Simulation summary

Q: What does PBEsol give for WMoS₆ (P4mm) (remark: doubtful)?
A: The density of states within about 0.2 eV of the Fermi level is 0.259 states/eV per atom.

Q: What does rev-vdW-DF2 give for NiAl₃ (R3̄m) (under biaxial strain of +1.5% in the (0001) plane, other dimensions fixed)?
A: The density of states within about 0.2 eV of the Fermi level is 0.322 states/eV per atom.

Q: What does optB88-vdW give for YSe (Fm-3m) (on the lattice of YS)?
A: The density of states within about 0.2 eV of the Fermi level is 0.427 states/eV per atom and the mean Fermi velocity is 9.604 10⁵ m/s.

Q: What does PBEsol give for TaNbIr₂ (P4/mmm) (+1.6% isotropic strain within the (001) plane)?
A: The density of states within about 0.2 eV of the Fermi level is 0.796 states/eV per atom, the energy relative to the unstrained cell is 11.03 meV/atom and the mean in-plane stress, positive in tension is 7.103 GPa.

Q: What does LDA give for ZrTiGe2 (R-3m)?
A: The density of states within about 0.2 eV of the Fermi level is 0.267 states/eV per atom and the energy relative to the P-6m2 structure is 10.90 meV/atom.

Task: estimate the r2SCAN result for Ag3In3SnSb (Pm) (+2.4% biaxial strain in the (010) plane, other dimensions held).
Answer: density of states within about 0.2 eV of the Fermi level 0.368 states/eV per atom, energy relative to the unstrained cell 9.460 meV/atom and mean in-plane stress, positive in tension 2.402 GPa

Q: What does PBEsol give for AgP3 (Pm-3m) (remark: doubtful)?
A: The density of states within about 0.2 eV of the Fermi level is 0.503 states/eV per atom and the mean Fermi velocity is 7.388 10⁵ m/s.

Q: What does PBE give for Fe₂Co₂Pd₃Ni (P2/m) (under biaxial strain of +1.6% in the (001) plane, other dimensions fixed)?
A: The density of states within about 0.2 eV of the Fermi level is 0.947 states/eV per atom, the spin polarisation near the Fermi level is -69.86 %, the largest spin moment on one atom is 2.995 μB, the energy relative to the unstrained cell is 8.210 meV/atom and the mean in-plane stress, positive in tension is 6.187 GPa.